DFT results

Formula, System, Theory, Remark, Result
"Lu-doped layered hexagonal GaN (8.33% of cation sites, layers held flat)", "epitaxially strained to the (0001) plane of the wurtzite phase at -1% biaxial strain, single Ga44Lu4N48 SQS", HSE06 on r2SCAN+rVV10 geometries, not checked against measurements, total energy difference with respect to the wurtzite-phase film 563.4 meV per formula unit
the gas-phase ligand exchange MoOF4 + Al(CH3)3 → MoO(CH3)F3 + Al(CH3)2F, -, PW6B95-D3(BJ)//ωB97X-D3(BJ), not checked against measurements, 298 K reaction enthalpy -84.9 kJ/mol